Simulation summary

Ni5Pd3 (I4/mmm), under biaxial strain of -1% in the (001) plane | GGA-PBE | (001) out-of-plane strain: 1.292 %
scheelite-type NaO4I (I41/a), under biaxial strain of -3% in the (001) plane | GGA-PBE | (001) out-of-plane strain: 3.141 %
Co3NiSi8 (I4/mmm), under biaxial strain of +1% in the (001) plane | GGA-PBE | (001) out-of-plane strain: -1.141 %
Mn3PtNi8 (P4/mmm), under biaxial strain of +1.2% in the (001) plane | GGA-PBE | (001) out-of-plane strain: -1.382 %
rutile magnesium fluoride, under biaxial strain of +0.8% in the (001) plane | GGA-PBE | (001) out-of-plane strain: -0.475 %
MgZnF4 (Cmmm), under biaxial strain of -1.5% in the (001) plane | DFT-LDA (remark: doubtful) | (001) out-of-plane strain: 1.340 %
tetragonal gamma-lithium aluminum oxide, under biaxial strain of +1.6% in the (001) plane | GGA-PBEsol | (001) out-of-plane strain: -1.252 %
ReMn5Pt2 (P4/mmm), under biaxial strain of -1.5% in the (001) plane | GGA-PBE | (001) out-of-plane strain: 1.164 %
magnesium orthotitanate (P4122), under biaxial strain of -4.5% in the (001) plane | DFT-LDA | (001) out-of-plane strain: 5.088 %
KLiTe (P4/nmm), under biaxial strain of -1% in the (001) plane | GGA-PBE | (001) out-of-plane strain: 0.917 %
VWGe2Si2 (P4/mmm), under biaxial strain of +2% in the (001) plane | r²SCAN | (001) out-of-plane strain: -0.772 %
MnFePt3Ni3 (P-4m2), under biaxial strain of -3% in the (001) plane | GGA-PBE | (001) out-of-plane strain: 3.271 %
LaMn4Al8 (I4/mmm), under biaxial strain of -2.25% in the (001) plane | GGA-PBEsol | (001) out-of-plane strain: 0.928 %
In3GaAl2Sb6 (P-4m2), under biaxial strain of +1% in the (001) plane | GGA-PBEsol | (001) out-of-plane strain: -1.087 %
EuPdPtAs2 (P4/nmm), under biaxial strain of -3% in the (001) plane | GGA-PBE | (001) out-of-plane strain: 4.657 %
ditungsten boride (I4/mcm), under biaxial strain of -1% in the (001) plane | GGA-PBE | (001) out-of-plane strain: 0.953 %
chalcopyrite silver aluminum telluride, under biaxial strain of +0.75% in the (001) plane | GGA-PBE | (001) out-of-plane strain: -0.981 %
RuNiAl2 (P4/mmm), +3% biaxial strain in the (001) plane | GGA-PBEsol | (001) out-of-plane strain: -1.945 %
Tl3GeF7 (P4/mbm), under biaxial strain of -1.6% in the (001) plane | r²SCAN | (001) out-of-plane strain: 1.733 %
Ge5SiN8 (I-4), under biaxial strain of -1% in the (001) plane | r²SCAN | (001) out-of-plane strain: 1.084 %
D023 ZrAl3 (I4/mmm), +3% biaxial strain in the (001) plane | r²SCAN | (001) out-of-plane strain: -1.340 %
t-hafnia, under biaxial strain of +0.75% in the (001) plane | GGA-PBE | (001) out-of-plane strain: -0.279 %
MoCrNi2 (P4/mmm), under biaxial strain of -2.4% in the (001) plane | GGA-PBE (remark: doubtful) | (001) out-of-plane strain: 2.465 %
Gd2SiMoO8 (I-4), under biaxial strain of -0.75% in the (001) plane | GGA-PBEsol | (001) out-of-plane strain: 0.685 %